Calculated properties

An O atom (of a hydroxyl; neighbours In at 2.22 Å (which has 5 O), In at 2.27 Å (5 O), In at 2.33 Å (5 O); H at 0.980 Å; 0.98 Å from the defect) at an O vacancy holding two H (charge +2; as one H on metal and a hydroxyl; the missing O was bonded to 2 In, 1 Ga and 1 Zn; nearest metals Ga at 1.9 Å, In at 2.2 Å, In at 2.6 Å, Zn at 2.6 Å and Zn at 3.5 Å) in InGaZnO4 (amorphous, low density, 4.75 g/cm³) was studied in DFT-r2SCAN (remark: not checked against measurements; a learned potential made the glass; without the cell's charged background, about 0.2 eV higher per unit of positive charge; with the core hole its sign may differ), where its O 1s binding energy shift in the initial-state approximation, relative to the O mean in the pristine film equals 1.40 eV and its defect-induced initial-state shift in the O 1s binding energy of the same atom equals 1.96 eV.